First-principles data

Calculations on GdNiMg4Ge2 (#166) with PBEsol yield a formation energy of -0.2 eV/atom.

With LDA, we obtain for YNi4GaAl2 (#166) a formation energy of -0.5 eV/atom.

With PBEsol, we obtain for W3B4 (#71) a formation energy of -0.3 eV/atom.

Calculations on Ba2RuFeS6 (#225) with r²SCAN (remark: doubtful) yield a formation energy of -1.1 eV/atom.